Mg2Ni2Ta2O9 [P-3c1, trigonal] by r²SCAN+U => largest atomic moment 1.71 μB, magnetisation 0.00 T, lead of parallel spins over the best other order -3 meV per magnetic atom
YZr2Sn [I4/mmm, tetragonal] by r²SCAN => volume 24.3 Å³/atom
Sr2Bi2Te5 [P-3m1, trigonal] by phonons at Γ and the response to a field (r²SCAN+rVV10) => static permittivity, as AMSET was given it 32.1, polar phonon's effective energy 15 meV
rock-salt InTe by isotropic Eliashberg theory in r²SCAN => superconducting temperature by isotropic Eliashberg theory in r2SCAN 3.3 K [observed: superconducting temperature 2.2 K (B1)]
Al2SiTe [I-42d] by r²SCANh => magnetic moment 0.00 μB/atom
Cd2SiS4 [I-42m] by r²SCAN+rVV10 => volume 24.2 Å³/atom
FeN3O3Cl [P63mc, hexagonal] by r²SCAN+U+rVV10 => shear modulus 5 GPa, Young's modulus 13 GPa
Cd3SeS2 [Imm2] by r²SCAN => formation energy -0.79 eV/atom
LaMoO3 [Pnma, orthorhombic], temperature: 300, grain: 50 by r²SCAN+U (remark: without scattering by spins) => lattice thermal conductivity in its best direction at 300 K by the Boltzmann equation in r2SCAN+U 5.37 W/(m K), mean lattice thermal conductivity with one isotope of each element at 300 K by the Boltzmann equation in r2SCAN+U 5.28 W/(m K), lattice thermal conductivity along a at 300 K by the Boltzmann equation in r2SCAN+U 5.31 W/(m K), lattice thermal conductivity along b at 300 K by the Boltzmann equation in r2SCAN+U 5.02 W/(m K), lattice thermal conductivity along c at 300 K by the Boltzmann equation in r2SCAN+U 5.37 W/(m K)
PtGeTe [P213, cubic] by r²SCAN+rVV10 => magnetic moment 0.00 μB/atom
LiGeSbTe3 [Cm], no spin by r²SCAN => theoretical least direct gap 0.36 eV
CaBe2As2 [P-3m1, trigonal] by r²SCAN => bulk modulus 75 GPa